DFT results

HSE06 on r2SCAN geometries predicts that a Ga atom (bonded to 4 O at 1.80 to 1.88 Å) (the lower in coupling of 2 such) in low-density non-crystalline InGaZnO₄ (mass density 4.75 g/cm³) (non-defective cell, melt-quench realization 4) (remark: such values missed their lab check; a learned potential made the glass) has a gallium-71 quadrupolar coupling C_Q of -19.1 MHz.

r2SCAN on an unrelaxed geometry taken from a crystal gives gaseous Mo2Cl10 (from the crystal with space group C2/m, 3 formula units per primitive cell) an energy of the broken-symmetry S = 0 state relative to the S = 1 state of 1.0 kJ/mol, an energy of the S = 0 state relative to the S = 1 state of 76 kJ/mol, an energy of the S = 2 state relative to the S = 1 state of 183 kJ/mol and an energy of the S = 3 state relative to the S = 1 state of 363 kJ/mol.